Task: estimate the rev-vdW-DF2 result for the splitting of surface-bound HI into hydrogen and iodine adatoms on the (0001) face of ruthenium already carrying 2.9 CH<sub>2</sub>CHCH<sub>2</sub> per square nanometer (A = 1.02 nm²).
Answer: stretched I-H bond length in the TS geometry (bond breaking) 1.84 Å, transition-state imaginary-mode wavenumber with immobile slab atoms, sign dropped 574 1/cm, net Bader charge of the adsorbate at the transition state -0.07 e and zero-point energy correction to the forward activation energy -0.03 eV